1. interstitial H near the Al2O3/In0.5Ga0.5As(110) interface, 0.2 Å into the amorphous Al2O3 from interface 2, the lower (110) face of In0.5Ga0.5As against Al2O3, bonded to 1 As at charge +1, bonded to 1 Al + 1 Ga at charge -1: r2SCAN (remark: one site in one model; one charge is only metastable; includes a wider rearrangement of the stack; the same calculation in HSE06 missed its lab check) transition level above valence band of In0.5Ga0.5As (+1/-1) 0.35 eV